When HNMe2 adsorbed on 4H-SiC(0001), with one H on each top Si atom (coverage 1.02 per nm², intact) is calculated with r2SCAN+rVV10, the closest nonbonded contact between adsorbate N and surface H is 2.65 Å.

We ran r2SCAN+rVV10 on ZrCp(NMe2)3 adsorbed on Si0.5Ge0.5(100)-(2×1), with one H on each dimer atom (coverage 0.82 per nm², intact) (remark: one random arrangement of the alloy) and found that its closest nonbonded contact between adsorbate N and surface H is 2.37 Å and its largest Zr-C bond length change, adsorbed minus free molecule is -0.017 Å.

We ran r2SCAN+rVV10 on trimethyl(pyrrolidino)silane adsorbed on amorphous SiO2 with 4.1 Si-CH3 per nm² (coverage 0.69 per nm², intact) (remark: one small patch, and a learned potential made the glass) and found that its closest nonbonded contact between adsorbate N and surface H is 2.44 Å, its largest change in C–C bond distance upon adsorption is 0.016 Å, its largest C-N bond length change, adsorbed minus free molecule is 0.013 Å and its largest Si-N bond length change, adsorbed minus free molecule is 0.012 Å.

When atomic N on GaN(0001) with three NH2 and one NH3 per four top Ga atoms (coverage 0.95 per nm²) is calculated with r2SCAN+rVV10 (remark: the slab has an unscreened polarization field; at best metastable, as a reacted form is lower in r2SCAN+rVV10), the closest nonbonded contact between adsorbate N and surface H is 2.59 Å.

We ran r2SCAN+rVV10 on MeNH2 adsorbed on Si(111), with one H on each top Si atom (coverage 0.87 per nm², intact) and found that its closest nonbonded contact between adsorbate N and surface H is 2.64 Å, its largest C-H bond length change, adsorbed minus free molecule is -0.007 Å, its largest N-H bond length change, adsorbed minus free molecule is 0.002 Å and its largest C-N bond length change, adsorbed minus free molecule is -0.001 Å.